Calculated properties

1. Sn2GeSiO8 (Pmmm), Ge_Sn[0] center (site 2 of 2), 24-atom cell, μi = μi(pure element): MACE-MPA-0 (machine-learned potential) formation energy E_f 0.30 eV
2. SnGeO4(010) (P2_1/c), 4.6 Å thick layer: revPBE CBM depth below vacuum 6.15 eV